DFT results

1. ScInN2 (R-3m), -0.8% biaxial strain in the (0001) plane: PBEsol E_strain 2.128 meV/atom, avg. in-plane stress (+ = tension) -3.650 GPa
2. tetragonal WO3 (tungstia) (P-42_1m), +1.2% biaxial strain parallel to (001): PBE E_strain 1.759 meV/atom, avg. in-plane stress (+ = tension) 1.548 GPa
3. tetragonal HfTiO4 (hafnium titanate) (I-4m2), +1% biaxial strain parallel to (001): PET-OMat-S (machine-learned potential) E_strain 2.260 meV/atom, avg. in-plane stress (+ = tension) 2.812 GPa
4. rhombohedral SnSi6Ge7 (R3), -0.8% biaxial strain parallel to (0001): PBEsol E_strain 1.723 meV/atom, avg. in-plane stress (+ = tension) -1.508 GPa
5. Sc3CoC4 (Immm), -2% biaxial strain in the (001) plane: PET-MAD-S 1.6 (machine-learned potential) E_strain 10.35 meV/atom, avg. in-plane stress (+ = tension) -7.750 GPa
6. orthorhombic TaW (Cmmm), uniaxially strained by -2.25% along [001]: MACE-MPA-0 (machine-learned potential) E_strain 6.829 meV/atom, uniaxial tensile stress (negative in compression) -5.707 GPa
7. K2S3 (Cmc21), +3% biaxial strain in the (001) plane: r2SCAN+D3(BJ)-ATM E_strain 6.319 meV/atom, avg. in-plane stress (+ = tension) 1.227 GPa
8. monoclinic GeSiO4 (P2), uniaxially strained by -0.5% along [001]: PBEsol E_strain 0.029 meV/atom, uniaxial tensile stress (negative in compression) -0.277 GPa
9. trigonal CoNiAs2 (P-3m1), uniaxially strained by -0.8% along [11-20]: PET-MAD-S 1.6 (machine-learned potential) E_strain 0.496 meV/atom, uniaxial tensile stress (negative in compression) -1.351 GPa
10. tetragonal NbO2 (niobium(IV) oxide) (I4_1/a), -0.75% biaxial strain parallel to (001): MACE-MPA-0 (machine-learned potential) E_strain 1.156 meV/atom, avg. in-plane stress (+ = tension) -1.991 GPa
11. monoclinic CdHgS2 (Cm), uniaxially strained by +1% along [100]: Stillinger-Weber (force field) E_strain 0.636 meV/atom, uniaxial tensile stress (negative in compression) 0.795 GPa
12. monoclinic Ge2SnSiO8 (Pm), -1% biaxial strain parallel to (001): rigid-ion Morse (force field) E_strain 2.855 meV/atom, avg. in-plane stress (+ = tension) -4.734 GPa
13. orthorhombic W3MoSe8 (Imm2), +2% biaxial strain parallel to (010): PBE+D3(BJ) E_strain 10.67 meV/atom, avg. in-plane stress (+ = tension) 4.263 GPa
14. monoclinic Y6InGaN8 (C2/m), uniaxially strained by -0.8% along [010]: MACE-MPA-0 (machine-learned potential) E_strain 0.533 meV/atom, uniaxial tensile stress (negative in compression) -1.547 GPa
15. Ni2CuSn (Fm-3m), -2.4% uniaxial strain along [111]: PET-MAD-S 1.6 (machine-learned potential) E_strain 6.013 meV/atom, uniaxial tensile stress (negative in compression) -6.490 GPa
16. orthorhombic SnGe (F222), -1.2% biaxial strain parallel to (100): PET-MAD-S 1.6 (machine-learned potential) E_strain 2.469 meV/atom, avg. in-plane stress (+ = tension) -1.404 GPa
17. hexagonal AlBNP (P-6m2), uniaxially strained by +2% along [11-20]: PET-OMat-S+D3(BJ) (machine-learned potential) E_strain 6.179 meV/atom, uniaxial tensile stress (negative in compression) 6.994 GPa
18. orthorhombic ScTaO2 (Pnnm), +1% biaxial strain parallel to (100): MACE-MPA-0 (machine-learned potential) (remark: doubtful: it relaxed to a cell whose proportions differ from the given one's by over 8%) E_strain 2.557 meV/atom, avg. in-plane stress (+ = tension) 3.493 GPa
19. trigonal ZnCdHg2S2Te2 (P3m1), +2% biaxial strain parallel to (0001): PET-OMat-S (machine-learned potential) E_strain 5.377 meV/atom, avg. in-plane stress (+ = tension) 1.410 GPa
20. rhombohedral Al2NP (R3m), uniaxial strain ∥ [1-100]: +1%, transverse dimensions constant: r²SCAN E_strain 0.932 meV/atom, uniaxial tensile stress (negative in compression) 2.114 GPa
21. monoclinic AlB5N3P3 (Cm), -1.6% biaxial strain parallel to (001): PBE+D3(BJ) E_strain 4.920 meV/atom, avg. in-plane stress (+ = tension) -4.121 GPa
22. monoclinic InGa4AlSb6 (Cm), +3% biaxial strain parallel to (001), zero out-of-plane strain: PBE E_strain 16.46 meV/atom, avg. in-plane stress (+ = tension) 2.707 GPa
23. corundum-type gallium sesquioxide, +3% biaxial strain parallel to (0001): GFN1-xTB (tight binding) E_strain 16.49 meV/atom, avg. in-plane stress (+ = tension) 8.092 GPa
24. tetragonal Fe4Pt5Ni7 (P-4m2), +4.5% shear, axes [100] and [001]: MACE-MPA-0 (machine-learned potential) E_strain 9.823 meV/atom, shearing stress 5.450 GPa